Computed values

Si(001)–HfO2 interface, O atom (bonded to 2 Hf at 1.90 to 2.03 Å with an angle of 127°; 4.1 Å from the defect's centre; 2.4 Å into the amorphous HfO2 from the interface) at an O vacancy (charge +1; spin moment 1 μB; 3.2 Å into the amorphous HfO2 from the interface) in a stack by PBEsol ΔSCF on HSE06 geometries (remark: atoms' shifts narrowly missed their lab check; one small model of the interface) → final-state (screening) part of the O 1s shift (relative to the mean line inside the amorphous HfO2 without the defect) -0.30 eV
hydroxyl-covered wurtzite-type ZnO(0001) bearing 5.6 bridge-bonded OH groups per square nanometer, O atom (in C2H5OZn; bonded to C and Zn) of the adsorbed product of the step O-ZnEt* + N2O → O-Zn(OEt)* + N2 (earlier: ZnEt2 binds at O-H and loses Et as C2H6), coverage 0.92 × 10¹⁴ cm⁻² by r²SCAN ΔSCF on r²SCAN+rVV10 geometries (remark: its lab check passed, but had no case like this; the slab has an unscreened polarization field; the product may have lower forms) → final-state (screening) part of the O 1s shift (relative to the substrate's own line) 1.11 eV
amorphous SiO2 on amorphous InGaZnO4, O atom (bonded to 2 Zn at 1.98 to 2.00 Å and 2 In at 2.19 Å; 2.7 Å from the defect's centre; 6.4 Å into the amorphous InGaZnO4 from the interface) at interstitial O (charge -2; 4.4 Å into the amorphous InGaZnO4 from the interface) in a stack by PBEsol ΔSCF on HSE06 geometries (remark: atoms' shifts narrowly missed their lab check; one small model of the interface; atoms move off their sites) → final-state (screening) part of the O 1s shift (relative to the same atom without the defect) 0.03 eV
Al2O3/GaN(0001), O atom (bonded to 3 Al at 1.81 to 1.88 Å; 5.4 Å from the defect's centre; 3.2 Å into the amorphous Al2O3 from the interface at the Ga face (0001) of GaN) at an O vacancy (charge 0; 1.1 Å into the amorphous Al2O3 from the interface at the Ga face (0001) of GaN) in a stack by PBEsol ΔSCF on HSE06 geometries (remark: atoms' shifts narrowly missed their lab check; one small model of the interface; the glass has partly ordered) → final-state (screening) part of the O 1s shift (relative to the same atom without the defect) 0.02 eV